First-principles data

HISS gives the (11-20) surface of Co5Cu (space group P-6m2) (4.9 Å film) (remark: doubtful: the run may have ended in a false, metastable or unconverged electronic or spin state) a total magnetic moment per atom of 1.62 μB/atom. HSE12s gives a (11-20)-oriented surface of Pd<sub>2</sub>NiAu (space group R-3m) (film thickness 6.9 Å) a total magnetic moment per atom of 0.48 μB/atom. DFT-PBEsol predicts that CoRu5Ni6Cu3 (space group P31m) has a total magnetic moment per atom of 0.10 μB/atom. DFT-r2SCAN predicts that La<sub>3</sub>Mn<sub>4</sub>Sn<sub>4</sub> (space group Immm) (remark: not the ground state) has a total magnetic moment per atom of 1.52 μB/atom.